We ran rev-vdW-DF2 on Bi4Te3S3 [R3m] and found that its calculated density is 7.21 g/cm³ and its E_compound − E_competing phases is 10 meV per atom. We ran r2SCAN on a (111)-oriented MnCu3 surface [Pm-3m, #221] and found that its ΔE_F* (r2SCAN) is -0.70 eV. When MgZr5N6 [C2/m, #12] is calculated with PBEsol, the area-weighted mean surface energy from the Wulff construction is 1.563 J m⁻², the particle flatness (Wulff model) is 1, the elongation of the equilibrium crystal shape is 1, the Wulff shape sphericity Ψ is 0.81 and the formation energy of a 5-nanometer particle is -1.637 eV per atom. When the (100) surface of Fe2Pt3 [Fdd2] is calculated with r2SCAN, the r²SCAN adsorption energy E_ads of molecularly adsorbed H2S is -0.84 eV.